First-principles data

Hf2Pt3 (I4/mmm) by r2SCAN meta-GGA → elongation of the equilibrium crystal shape 1.14, equilibrium crystal shape (ECS) flatness 1, Wulff area ratio A$_{hkl}$/A$_{total}$ for the dominant form 30.8 %, ⟨γ⟩_Wulff 1.86 J m⁻², formation energy at a particle size of 5 nm -0.922 eV per atom, sphericity of the equilibrium crystal shape 0.95
MgPd2 (Pnma) by r2SCAN meta-GGA → elongation of the equilibrium crystal shape 1.02, equilibrium crystal shape (ECS) flatness 1.001, Wulff area ratio A$_{hkl}$/A$_{total}$ for the dominant form 26 %, ⟨γ⟩_Wulff 1.44 J m⁻², formation energy at a particle size of 5 nm -0.420 eV per atom, sphericity of the equilibrium crystal shape 0.94
V$_3$N$_2$ (R-3c, no. 167) by r2SCAN meta-GGA → elongation of the equilibrium crystal shape 1.14, equilibrium crystal shape (ECS) flatness 1, ⟨γ⟩_Wulff 2.32 J m⁻², formation energy at a particle size of 5 nm -0.973 eV per atom, sphericity of the equilibrium crystal shape 0.95
D022-TiGa$_3$ by r2SCAN meta-GGA → elongation of the equilibrium crystal shape 1.09, equilibrium crystal shape (ECS) flatness 1, Wulff area ratio A$_{hkl}$/A$_{total}$ for the dominant form 35 %, ⟨γ⟩_Wulff 1.41 J m⁻², formation energy at a particle size of 5 nm -0.228 eV per atom, sphericity of the equilibrium crystal shape 0.96
CeHf$_3$O$_8$ (P-1, no. 2) by r2SCAN meta-GGA → elongation of the equilibrium crystal shape 1.08, equilibrium crystal shape (ECS) flatness 1.052, Wulff area ratio A$_{hkl}$/A$_{total}$ for the dominant form 26 %, ⟨γ⟩_Wulff 1.13 J m⁻², formation energy at a particle size of 5 nm -3.602 eV per atom, sphericity of the equilibrium crystal shape 0.89
ScTi (Pbcm) by r2SCAN+rVV10 → elongation of the equilibrium crystal shape 1.01, equilibrium crystal shape (ECS) flatness 1.38, Wulff area ratio A$_{hkl}$/A$_{total}$ for the dominant form 34 %, ⟨γ⟩_Wulff 1.504 J m⁻², formation energy at a particle size of 5 nm 0.314 eV per atom, sphericity of the equilibrium crystal shape 0.91
BaCaPrBiO$_6$ (P-1, no. 2) by r2SCAN+rVV10 → elongation of the equilibrium crystal shape 1.09, equilibrium crystal shape (ECS) flatness 1.05, Wulff area ratio A$_{hkl}$/A$_{total}$ for the dominant form 14 %, ⟨γ⟩_Wulff 1.13 J m⁻², formation energy at a particle size of 5 nm -2.448 eV per atom, sphericity of the equilibrium crystal shape 0.93
Fe$_6$Si$_2$B (P-62m, no. 189) by r2SCAN meta-GGA → elongation of the equilibrium crystal shape 1, equilibrium crystal shape (ECS) flatness 1.004, Wulff area ratio A$_{hkl}$/A$_{total}$ for the dominant form 38 %, ⟨γ⟩_Wulff 2.27 J m⁻², formation energy at a particle size of 5 nm -0.079 eV per atom, sphericity of the equilibrium crystal shape 0.97
ordered Cd$_{0.75}$Zn$_{0.25}$Se (P-43m, no. 215) by r2SCAN+rVV10 → elongation of the equilibrium crystal shape 1, equilibrium crystal shape (ECS) flatness 1, Wulff area ratio A$_{hkl}$/A$_{total}$ for the dominant form 96 %, ⟨γ⟩_Wulff 0.487 J m⁻², formation energy at a particle size of 5 nm -0.636 eV per atom, sphericity of the equilibrium crystal shape 0.92
Rb$_2$Mn$_2$C$_{12}$O$_{12}$·2H$_2$O (P2$_1$/c, no. 14) by r2SCAN meta-GGA → elongation of the equilibrium crystal shape 1.29, equilibrium crystal shape (ECS) flatness 1.51, Wulff area ratio A$_{hkl}$/A$_{total}$ for the dominant form 33 %, ⟨γ⟩_Wulff 0.38 J m⁻², formation energy at a particle size of 5 nm -1.079 eV per atom, sphericity of the equilibrium crystal shape 0.85
Er$_5$GaS$_4$ (I4/m, no. 87) by r2SCAN+rVV10 → elongation of the equilibrium crystal shape 1.03, equilibrium crystal shape (ECS) flatness 1, ⟨γ⟩_Wulff 0.99 J m⁻², formation energy at a particle size of 5 nm -1.827 eV per atom, sphericity of the equilibrium crystal shape 0.84
barium superoxide (Ba(O$_2$)$_2$) (C2/c, no. 15) by r2SCAN meta-GGA (remark: with most of the surface rearranged) → elongation of the equilibrium crystal shape 1.16, equilibrium crystal shape (ECS) flatness 1.07, Wulff area ratio A$_{hkl}$/A$_{total}$ for the dominant form 34 %, ⟨γ⟩_Wulff 0.263 J m⁻², formation energy at a particle size of 5 nm -1.176 eV per atom, sphericity of the equilibrium crystal shape 0.93